First-principles data

C on As's site next to interstitial H in zinc-blende AlAs (space group F-43m) (charge -2, C2v symmetry, local vibrational mode: the highest of 14, an asymmetric Al-H-Al stretch) was studied in r2SCAN meta-GGA, where its harmonic frequency shift on replacing the defect's hydrogen with deuterium equals -371.9 1/cm and its harmonic H/D frequency ratio with the defect's H replaced by D equals 1.407.
Within r2SCAN+rVV10, a single W adatom on two layers of pseudomorphic Cu on Rh(111) (remark: this method missed its lab check on metal adatoms; the adatom is metastable, as it's lower once it enters or rearranges the surface; it's partly embedded in the top layer; the program warned about an electronic state; functionals disagree on its spin; the slab's magnetism may be an artefact; the added element's arrangement is assumed) is found to have an adatom adsorption energy E_ads (gas-phase atom as zero, negative if bound) of -3.384 eV.
Al on Si's site next to N on O's site in HfSiO4 (space group I41/amd) (charge +1, spin 1/2, about C1 symmetry) was studied in DD-PBE0 on HSE06 geometries (remark: this charge is never the stable one), where its total aluminum spin population equals 0.00 electrons, its total hafnium spin population equals 0.00 electrons, its total nitrogen spin population equals 0.84 electrons, its total oxygen spin population equals 0.15 electrons and its total silicon spin population equals 0.01 electrons.
Within LAK on r2SCAN geometries, an In atom (bonded to 5 O and 1 H; to 5 O without the defect; 1.90 Å from the defect) at an O vacancy holding one H (charge +1; as H on metal; the missing O was bonded to 4 In; nearest metals In at 1.9 Å, In at 2.2 Å, In at 2.2 Å, In at 2.7 Å and In at 3.4 Å) in amorphous In2O3 (remark: such values missed their lab check, which had only other elements; a learned potential made the glass) is found to have an indium-115 quadrupolar coupling C_Q of -168 MHz.
Within RPBE//rev-vdW-DF2, the reaction Ir(C2H4)2(Cp)* → Ir(C2H4)2* + (Cp)* on Ir(211) precovered with 7.7 NH per nm² (cell cross-section 1.82 nm^2) is found to have an E_TS relative to the gas-phase reactant of 2.83 eV and a difference in gas-referenced transition-state energy between the covered and clean surfaces (covered − clean) of 5.16 eV.
defect complex of N_O and F near the interface of amorphous HfO2 on amorphous In2O3 (at a depth of 2.3 Å in amorphous In2O3 from interface 1) was studied in HISS (remark: one site in one model; shallow levels aren't counted; includes a wider rearrangement of the stack), where its lowest-formation-energy charge state with the Fermi level at the valence band edge of amorphous In2O3 equals 6 e and its q at E_F = E_CBM of amorphous In2O3 equals 3 e.
Within RPBE//rev-vdW-DF2, the reaction CHCCHCHC* → CCHCHCC* + H* on Al/Cu-terminated η2-CuAl(001) (axes b < c < a) is found to have a forward barrier E_a,fwd, referenced to the adsorbed reactant of 1.25 eV.
Within optB88-vdW on rev-vdW-DF2 geometries, an ordered monolayer of the amine C4H11N (R-NH2 → RNH2*, R = butyl) on bare (110) surface of RuO2 (molecules packed at 2.55 per nm², 1 to a cell) (remark: not checked against measurements; r2SCAN+rVV10's magnetism here may be an artefact; without spin, though the layer may be magnetic) is found to have a reaction energy per molecule relative to the uncoated surface and gas-phase molecules (negative = favorable) of -2.62 eV.
acetic acid adsorbed on fluorinated α-Al2O3(0001), with 5.1 terminal F and 5.1 bridging F per nm² (molecular adsorbate, areal density 0.73 nm⁻²) was studied in ωB97M-V//r2SCAN+rVV10 (remark: not checked against measurements; a bond of the surface opens), where its energy of adsorption, negative when adsorption is favorable equals -1.88 eV.
Within binary-encounter-Bethe (BEB) theory on G0W0 levels//ωB97X-D3(BJ), gaseous Bi(SiH3) (name: (silyl)bismuth) (remark: not checked against measurements) is found to have an incident electron energy at maximum ionization cross section of 50 eV.
Within r2SCAN+rVV10, the reaction N-Zr(C5H5)(NMe2)2* + N2H4 → N-Zr(C5H5)(NMe2)(NHNH2)* + HNMe2 (co-reactant's ligand exchange; following N-H* + ZrCp(NMe2)3 → N-Zr(C5H5)(NMe2)2* + HNMe2; the grafted Zr is bonded to one NH of the surface) on β-Si3N4(0001) with 6.0 NH2 and 6.0 NH per nm² (1.50 nm² cell) is found to have a highest occupied level of the slab relative to the vacuum level before the reaction of -4.34 eV, a lowest unoccupied eigenvalue of the slab prior to the step (E_vac = 0) of -0.77 eV, an outward dipole moment of the cell at the transition state relative to the unreacted surface of 0.18 e Å and a Hirshfeld charge on the reacting Zr atom in the transition state of 0.94 e.
Within r2SCAN meta-GGA, Ga on Ge's site next to interstitial O in diamond-cubic Ge (space group Fd-3m) (at the measured lattice, charge -1) is found to have a Bader atomic charge at a single Ge site (distance to defect centre: 4.6 Å) of 0.03 e, a q_Bader(Ge) averaged over 2 atoms 4.7 Å from the defect center of 0.02 e and a q_Bader(Ge) averaged over 2 atoms 5.2 Å from the defect center of 0.02 e.
A Nb-on-Mo substitution paired with a N-on-S substitution in 2H-MoS2 (space group P63/mmc, #194) (2H polytype, at the measured lattice, charge -1, Cs symmetry, local vibrational mode: the 3rd highest of 4) was studied in r2SCAN meta-GGA, where its KE(defect N)/KE(mode) equals 0.92, its fraction of the mode's kinetic energy on a Mo atom 2.01 Å from the defect's N atom equals 0.02, its fraction of the mode's kinetic energy on a Mo atom 2.00 Å from the defect's N atom equals 0.02 and its inclination to the c axis of the motion of the nitrogen atom in the defect equals 89 °.
the aqueous conversion of [Ge(H2PO4)2(OH)3]⁻ (trigonal bipyramidal, singlet, ligand bound by 2 phosphoryl O, protonated at phosphoryl O ×4) to [Ge(HPO4)(H2PO4)(OH)2(H2O)]⁻ (trigonal bipyramidal, singlet, ligand bound by 2 phosphoryl O, protonated at phosphoryl O ×3) (balanced by liquid water; ligand, in any protonation state: phosphate) was studied in ωB97M-V/SMD//B3LYP-D4 with no outer waters (remark: not checked against measurements), where its standard Gibbs energy difference (products − reactants) at 25 °C equals 2.7 kJ mol⁻¹.
Within r2SCAN-D4/SMD//B3LYP-D4, the wet-etch step in which HF and H3O⁺ in water jointly break the Ge-O bond of the GeO2 cluster model GeCl(OH)2-OGeH3 (associative mechanism, 3 additional explicit waters, preformed etchant complex at 1 mol/L) (remark: this method missed its lab check) is found to have a ΔG of the reactant complex vs. separated reactants (25 °C) of 17.2 kJ mol⁻¹.
the second intermediate of Si–O bond scission in Si(OSiH3)F2–OSiH3 (SiO2 cluster model) by aqueous F⁻ (2 further explicit waters, etchant at 1 mol/L, associative path; at this point: adduct) was studied in B3LYP-D4/C-PCM, where its r(Si–O_leaving) equals 1.745 Å.
The band of the umbrella of CH3 bonded to Ga (mixed with the umbrella of CH3 bonded to two Zn; one mode per cell) at the reacting site after the step AlMe2* → AlMe* + Me* (earlier: AlMe3 monomer dissociates at its bond to Me) on clean a-InGaZnO4 (supercell cross-section 1.2 nm²) was studied in GGA-PBEsol (remark: not checked against measurements; one small patch, and a learned potential made the glass; the product may have lower forms; rough, from few k-points), where its integrated IR absorption intensity per cell, summed over both in-plane polarisations equals 0.9 km/mol.
An O atom (bonded to 3 Ga at 1.86 to 1.94 Å) in amorphous Ga2O3 (defect-free, melt-quenched sample 8) was studied in r2SCAN with semicore states (remark: such values missed their lab check; a learned potential made the glass), where its NQCC C_Q for ¹⁷O equals 6.75 MHz.
Within RPBE//rev-vdW-DF2, SiCl3N(CH3)2* dissociation to SiCl2N(CH3)2* and Cl* on NiSi(010) with mixed Ni/Si termination (indexed with b < a < c) (remark: the reactant is unbound in this method, so this means little) is found to have a forward barrier E_a,fwd, referenced to the adsorbed reactant of 0.72 eV.
the aqueous cleavage of the Si-N bond of Si(NH2)2F-N(SiH3)2 (a cluster model of silicon nitride) by water (helped by NH3) (3 further explicit waters, etchant at 1 mol/L, associative path) was studied in ωB97M-V/C-PCM//B3LYP-D4 (remark: this method missed its lab check; probably overstates the barrier, as another protonated group would leave first; ωB97M-V's Si-N barriers are far below those from measured etch rates), where its activation free energy at 25 °C (largest rise from the reactants or any earlier minimum) equals 78.1 kJ mol⁻¹ and its lg(k/s⁻¹) per bond from Eyring theory at 25 °C and c(etchant) = 1 mol/L equals -0.9.
A Sn-on-Si substitution paired with a S-on-O substitution in alpha-quartz SiO2 (charge +1, spin 1/2, about C1 symmetry, nucleus: Sn with 3 O at 1.88 to 1.91 Å and 1 S at 2.45 Å, part of the defect, 2.45 Å from the atom with the most spin) was studied in PBEsol on HSE06 geometries (remark: the isotropic part lacks core polarization), where its Fermi contact term of the ¹¹⁹Sn hyperfine interaction equals 181 MHz and its anisotropic part (A∥ − a)/2 of the ¹¹⁹Sn hyperfine interaction equals 7.96 MHz.
Within r2SCAN + one-dimensional multiphonon theory with HSE06 coupling, a Ti-on-Hf substitution paired with a F-on-O substitution in m-HfO2 (at the O site with 3 Hf neighbors (average distance 2.08 Å), spin moment 0 μB in the +1 charge state and 1 μB in the 0 charge state, with the 0 charge state in a metastable structure) (remark: from an extrapolated curve; other routes probably dominate; depends on where the coupling is taken; such values missed their lab check badly, and real capture can be far faster) is found to have an electron capture cross-section σ_n at 300 K via direct multiphonon emission, defect charge q = +1 before capture of 1.7e-14 cm².
Al(CH3)2Cl* ⟶ Al(CH3)Cl* + CH3* on Al/Sc-terminated Al3Sc(111) with a Cp areal density of 3.0 per nm² (cell cross-section 2.03 nm^2) was studied in optB88-vdW//rev-vdW-DF2 (remark: the same calculation in rev-vdW-DF2 missed its lab check on clean surfaces' barriers; the surface itself rearranges; may include a further rebuilding of the surface; any barrier to entering the layer is left out), where its E_TS relative to the gas-phase reactant equals -0.11 eV.
an O vacancy with added H and OH near the interface of GeO2 on Ge(001) (0.4 Å into the amorphous GeO2 from interface 1) was studied in HSE06 hybrid DFT (remark: one site in one model; a lower structure may be missing; not checked against measurements), where its binding energy (positive if bound) relative to a free H atom and a free OH radical (charge +2 before and after) equals 6.38 eV, its binding energy (positive if bound) relative to a free H atom and a free OH radical (charge +1 before and after) equals 5.26 eV, its binding energy (positive if bound) relative to a free H atom and a free OH radical (charge 0 before and after) equals 5.95 eV, its binding energy (positive if bound) relative to a free H atom and a free OH radical (Fermi level at the VBM of Ge) equals 5.95 eV, its binding energy (positive if bound) relative to a free H atom and a free OH radical (Fermi level at mid-gap of Ge) equals 5.95 eV and its binding energy (positive if bound) relative to a free H atom and a free OH radical (Fermi level at the CBM of Ge) equals 5.95 eV.
An O atom (bonded to 3 In; 3.92 Å from the defect) at interstitial H (charge -1; as a hydroxyl; nearest metals Ga at 2.5 Å, In at 2.5 Å, In at 2.7 Å, In at 2.7 Å and In at 2.8 Å) in amorphous In-Ga-O with In:Ga = 1:1 was studied in HSE06 on r2SCAN geometries (remark: such values missed their lab check; a learned potential made the glass; it may ionize in a larger cell; metals trap two of the electrons, and in HSE06 such forms are almost never as stable as charge +1; includes a lasting rearrangement of the glass), where its NQCC C_Q for ¹⁷O equals 7.12 MHz.
Within HSE06 on r2SCAN geometries, an O atom (bonded to 4 Zn; 2.85 Å from the defect) at an O vacancy holding one H (charge -1; as H on metal; the missing O was bonded to 1 Ga and 2 Zn; nearest metals Ga at 1.5 Å, Zn at 1.5 Å, Zn at 1.9 Å, Zn at 3.1 Å and Zn at 3.2 Å) in amorphous Ga-Zn oxide (Ga:Zn = 1:5) (remark: such values missed their lab check; a learned potential made the glass; it may ionize in a larger cell; metals trap two of the electrons, and in HSE06 such forms are almost never as stable as charge +1) is found to have a NQCC C_Q for ¹⁷O of 5.01 MHz.
Within r2SCAN+rVV10, a HfSSe (Se-Hf-S from the bottom) on HfSe2 bilayer sliding from AbC AbC to AbC BcA stacking (sites labeled bottom to top, uppercase for anions and lowercase for cations, strained to the same lattice parameter) (remark: not checked against measurements) is found to have an E_bind in the AbC AbC stacking of 17.66 meV/Å², a sliding energy barrier from AbC AbC stacking of 27.26 meV per unit cell, a sliding energy barrier per unit area, starting from AbC AbC stacking of 2.279 meV/Å², an interlayer sliding barrier out of the AbC BcA stacking of 4.72 meV per unit cell and a maximum interlayer shear stress for sliding out of AbC AbC stacking of 445 MPa.
Within r2SCAN with HSE06 band edges, the Ag interstitial in FeSi-type RuSi (space group P213, #198) (using elemental reference phases for the atomic chemical potentials) (remark: an unsure finite-size correction; a lower state may be missing; the guest may have taken a host atom's site; not checked against measurements) is found to have a ΔH_f (E_F = E_VBM + E_g/2) of 6.72 eV and a preferred defect charge q with the electron chemical potential at mid-gap of 1 e.
the reaction Ni(iPr-dad)2* → Ni(iPr-dad)* + iPr-dad* on Al-terminated NiAl(100) (iPr-dad: 1,4-diisopropyl-1,4-diazabutadiene) was studied in rev-vdW-DF2 (remark: this method puts whole depositions too far uphill), where its ΔE of reaction with adsorbates at infinite separation equals -4.69 eV.
An O vacancy paired with a Ta-on-Zr substitution in m-ZrO2 (minimum-energy configuration at every charge state) was studied in HSE06 hybrid DFT (remark: its two charges lie on unlike sites or axes; not checked against measurements), where its donor level (+/0) above E_v equals 4.40 eV, its pressure coefficient of the (+1/0) transition level relative to the valence band maximum equals 1 meV/GPa and its pressure coefficient of E_C − ε(+1/0) equals -4 meV/GPa.
A Cl atom (bonded to W, and to 2 Mo of the surface) of intact adsorbed WOCl4 on clean Mo(110) (0.89 nm⁻² coverage) was studied in r2SCAN ΔSCF on r2SCAN+rVV10 geometries (remark: its lab check passed, but had no case like this; partly dissociated, with a bond stretched by over 18%; at best metastable, as a reacted form is lower), where its Cl 2p3/2 binding energy (referenced to the Fermi level, calibrated to one measured line) equals 199.09 eV.
Within ωB97X-D3(BJ), the transition state for the gas-phase protolysis reaction HfF3I + HI → HfF2I2 + HF (on the singlet potential energy surface) is found to have an abs(ν_imag) of 648 1/cm and a sum of Hirshfeld charges on the atoms of the first reactant of -0.09 e.